First-principles data

gaseous Ti(CH2tBu)Cl3, name: trichloro(neopentyl)titanium by ωB97M-V without VV10//ωB97X-D3(BJ) (remark: not checked against measurements) -> orientationally averaged static electronic polarizability 21.2 Å^3
polar o-ZrO2 with 12.5% of the cations replaced by Sc and 3.12% of the O sites left vacant as compensation, single-domain (001) epitaxial film at 0% in-plane biaxial strain, single Zr28Sc4O62 SQS, 1 ∥ long axis, 3 ∥ polarization defined relative to the fluorite phase by r2SCAN+rVV10 (remark: not checked against measurements; functionals disagree widely) -> substrate-clamped piezoelectric constant d33,f in the out-of-plane direction -0.61 pm/V
originally adsorbate-free NiSi(010) (space group setting Pnma, shortest cell edge b) after an uptake of 0.9 S atoms/nm², 1.13 nm² supercell by r2SCAN+rVV10 (remark: a rebuilt layer, which a real surface needn't reach; the starting surface has a lower form) -> q_Ni from Bader analysis before modification, averaged over surface Ni that will bond to 1 added S -0.28 e, average Bader charge on surface Ni atoms with 1 added S, after surface modification -0.32 e, mean d(Ni–Si) of intact back bonds, pre-modification, surface Ni receiving 1 added S 2.323 Å, mean bond distance from surface Ni carrying 1 added S to its back-bonded Si neighbors, intact bonds, after modification 2.278 Å
a-HfO2/a-InGa3Zn2O8 stack, Ga vacancy with added 3 H (charge 0; 2.5 Å into the amorphous InGa3Zn2O8 from the interface; nearest its centre are H at 1.0 Å, O at 1.2 Å and H at 1.4 Å) in a stack by PBEsol on HSE06 geometries (remark: atoms' shifts narrowly missed their lab check; one small model of the interface) -> defect-induced initial-state O 1s CLS of a single atom at 4.3 Å from the centre of the defect 0.01 eV, defect-induced initial-state Zn 2p CLS of a single atom at 4.6 Å from the centre of the defect 0.13 eV